formula, space group, system, theory, result
RuRh, C2, -0.5% biaxial strain in the (010) plane, DFT (PBEsol), "density of states within about 0.2 eV of the Fermi level 0.928 states/eV per atom; energy relative to the unstrained cell 1.510 meV/atom; mean in-plane stress, positive in tension -3.333 GPa"
Mn6InGaC2, P4/mmm, -, WC, density of states within about 0.2 eV of the Fermi level 0.835 states/eV per atom; spin polarisation near the Fermi level -31.40 %; largest spin moment on one atom 2.677 μB